First-principles data

AgIn5S8 in F-43m, S on In's site, site 16e at 0.63 0.63 0.63 | HSE (remark: further charges may be stable) | transition level above valence band (+1/0) 0.94 eV | transition level below conduction band (+1/0) 0.01 eV
Ag3P11 in Cm, N on P's site, site 2a at 0.81 0 0.04, in the growth that favours it most | r2SCAN with HSE06 band edges | formation energy with Fermi level in mid gap 1.33 eV
(112) SrAg₂Ge₂ surface in I4/mmm, No. 139, Ge-terminated, with SrAg₂ beneath | r²SCAN | work function 4.0 eV
BaMg₅Bi₄ in P-3m1, No. 164, missing magnesium atom, 1b position, fractional coordinates 0, 0, 0.5 | r2SCAN+rVV10 with HSE06 band edges | transition level above valence band (0/-1) 0.01 eV | transition level below conduction band (0/-1) 0.58 eV | transition level above valence band (-1/-2) 0.03 eV | transition level below conduction band (-1/-2) 0.56 eV